According to r2SCAN, ScPtZn4 (P6/mmm) has a shear modulus of 51.5 GPa, a Young's modulus of 135 GPa, a Poisson ratio of 0.31, a density of 9.14 g/cm³, a hydrostatic bulk modulus of 118 GPa and a universal anisotropy index of 0.14.
According to r2SCAN+rVV10, tetragonal Br6 Cs3 Yb1 (P42/m, No. 84) has a mean Bader charge (Cs) of 0.85 e, a mean Bader charge (Yb) of 1.94 e and a mean Bader charge (Br) of -0.75 e.